DFT results

We ran r2SCAN on C on O's site next to Ca on Al's site in alpha-Al2O3 (R-3c) (charge +1, C1 symmetry, atom: the defect's C, with 2 O, 2 Al and 1 Ca as neighbours) and found that its single-atom (Einstein) wavenumber (stiffest axis, with all other atoms held) is 873 cm-1, its single-atom (Einstein) wavenumber (middle axis, with all other atoms held) is 748 cm-1 and its single-atom (Einstein) wavenumber (softest axis, with all other atoms held) is 548 cm-1. When carbon on the silicon site next to a chlorine-on-carbon substitution (C_Si–Cl_C) in 4H-CSi (4H polytype, charge +1, Cs symmetry, atom: the defect's C, with 3 C as neighbours) is calculated with RPBE at r²SCAN's lattice, the single-atom (Einstein) wavenumber (stiffest axis, with all other atoms held) is 769 cm-1. When a carbon-on-oxygen substitution next to a titanium-on-zirconium substitution (C_O–Ti_Zr) in monoclinic O₂Zr (charge -2, at a 4-fold site of O, C1 symmetry, atom: the defect's C, with 1 Ti, 3 Zr and 3 O as neighbours) is calculated with r2SCAN (remark: the structure may be metastable in r2SCAN), the single-atom (Einstein) wavenumber (stiffest axis, with all other atoms held) is 801 cm-1, the single-atom (Einstein) wavenumber (middle axis, with all other atoms held) is 622 cm-1 and the single-atom (Einstein) wavenumber (softest axis, with all other atoms held) is 600 cm-1. We ran r2SCAN on a silicon-on-indium substitution (Si_In) in bixbyite In₂O₃ (charge +1, S6 symmetry, atom: the defect's Si, with 6 O as neighbours) (remark: further local modes may be missing) and found that its single-atom (Einstein) wavenumber (stiffest axis, with all other atoms held) is 428 cm-1, its single-atom (Einstein) wavenumber (middle axis, with all other atoms held) is 427 cm-1 and its single-atom (Einstein) wavenumber (softest axis, with all other atoms held) is 393 cm-1. We ran RPBE at r²SCAN's lattice on Zn on Si's site next to interstitial Li in diamond cubic Si (Fd-3m) (charge -1, C3v symmetry, atom: the defect's Li, with 1 Zn and 9 Si as neighbours) and found that its single-atom (Einstein) wavenumber (stiffest axis, with all other atoms held, 64-site cell, one k-point) is 435 cm-1. When carbon at an interstitial site (Cᵢ) in beta-N₄Si₃ (#176) (charge +4, Cs symmetry, atom: the defect's C, with 3 N and 2 Si as neighbours) is calculated with r2SCAN, the single-atom (Einstein) wavenumber (stiffest axis, with all other atoms held) is 1212 cm-1, the single-atom (Einstein) wavenumber (middle axis, with all other atoms held) is 1197 cm-1 and the single-atom (Einstein) wavenumber (softest axis, with all other atoms held) is 728 cm-1. We ran r2SCAN on a germanium-on-gallium substitution next to an oxygen-on-nitrogen substitution (Ge_Ga–O_N) in GaN (charge 0, Cs symmetry, atom: the defect's O, with 3 Ga as neighbours) and found that its single-atom (Einstein) wavenumber (stiffest axis, with all other atoms held) is 596 cm-1, its single-atom (Einstein) wavenumber (middle axis, with all other atoms held) is 589 cm-1 and its single-atom (Einstein) wavenumber (softest axis, with all other atoms held) is 328 cm-1. We ran RPBE at r²SCAN's lattice on a beryllium-on-silicon substitution (Be_Si) in low quartz (O₂Si) (charge -2, C2 symmetry, atom: the defect's Be, with 4 O as neighbours) and found that its single-atom (Einstein) wavenumber (stiffest axis, with all other atoms held) is 691 cm-1. We ran r2SCAN on a silicon-on-hafnium substitution next to lithium at an interstitial site (Si_Hf–Liᵢ) in baddeleyite-type HfO₂ (charge -1, C1 symmetry, atom: the defect's Li, with 5 O, 1 Si and 4 Hf as neighbours) and found that its single-atom (Einstein) wavenumber (stiffest axis, with all other atoms held) is 596 cm-1, its single-atom (Einstein) wavenumber (middle axis, with all other atoms held) is 472 cm-1 and its single-atom (Einstein) wavenumber (softest axis, with all other atoms held) is 443 cm-1. When Si on Hf's site in HfSiO4 (I41/amd) (charge -1, C1 symmetry, atom: the defect's Si, with 3 O as neighbours) is calculated with PBEsol at r²SCAN's lattice, the single-atom (Einstein) wavenumber (stiffest axis, with all other atoms held) is 361 cm-1. We ran HSE06 at r²SCAN's lattice on an aluminum-on-silicon substitution next to an oxygen monovacancy (Al_Si–V_O) in N₂OSi₂ (#36) (charge +1, C1 symmetry, atom: the defect's Al, with 3 N as neighbours) and found that its single-atom (Einstein) wavenumber (stiffest axis, with all other atoms held) is 653 cm-1. When hydrogen at an interstitial site next to a nitrogen interstitial (Hᵢ–Nᵢ) in AlN (charge -2, Cs symmetry, atom: the defect's N, with 1 N and 3 Al as neighbours) is calculated with r2SCAN, the single-atom (Einstein) wavenumber (stiffest axis, with all other atoms held) is 849 cm-1, the single-atom (Einstein) wavenumber (middle axis, with all other atoms held) is 591 cm-1 and the single-atom (Einstein) wavenumber (softest axis, with all other atoms held) is 561 cm-1. We ran r2SCAN on carbon at an interstitial site (Cᵢ) in zinc-blende GeSi (#216) (an ordered alloy, charge -1, Cs symmetry, atom: the defect's C, with 2 Si and 1 Ge as neighbours) and found that its single-atom (Einstein) wavenumber (stiffest axis, with all other atoms held) is 940 cm-1, its single-atom (Einstein) wavenumber (middle axis, with all other atoms held) is 684 cm-1 and its single-atom (Einstein) wavenumber (softest axis, with all other atoms held) is 172 cm-1. When an aluminum-on-gallium substitution next to an oxygen interstitial (Al_Ga–Oᵢ) in GaInO₄Zn (#10) (Ga and Zn ordered in rows, charge 0, Cs symmetry, atom: the defect's O, with 1 O, 1 Al and 1 In as neighbours) is calculated with r2SCAN, the single-atom (Einstein) wavenumber (stiffest axis, with all other atoms held) is 722 cm-1, the single-atom (Einstein) wavenumber (middle axis, with all other atoms held) is 604 cm-1 and the single-atom (Einstein) wavenumber (softest axis, with all other atoms held) is 227 cm-1. When interstitial N in HfZrO4 (Pc) (polar orthorhombic phase, Hf and Zr in alternate (001) planes, charge 0, at a 3-fold site of O, C1 symmetry, atom: the defect's N, with 1 O, 1 Hf and 2 Zr as neighbours) is calculated with r2SCAN, the single-atom (Einstein) wavenumber (stiffest axis, with all other atoms held) is 921 cm-1, the single-atom (Einstein) wavenumber (middle axis, with all other atoms held) is 614 cm-1 and the single-atom (Einstein) wavenumber (softest axis, with all other atoms held) is 340 cm-1.